{"compound": "V2PtGa", "space_group": "P4/mmm", "method": "r2SCAN", "E_f [eV per atom]": -0.52}